Simulation summary

Calculations on the hexagonal Si3N4(11-20)/ZnSnAs2(101) heterojunction with r²SCAN+rVV10 with HSE06 band edges yield a valence band offset (Si3N4 relative to ZnSnAs2) of -0.94 eV and a conduction band offset (Si3N4 relative to ZnSnAs2) of 4.21 eV.
With r²SCAN with HSE06 band edges, we obtain for Re3B on top of 4H-SiC(000-1) (remark: this method failed its lab check) an n-SBH of 1.45 eV and a p-SBH of 1.68 eV.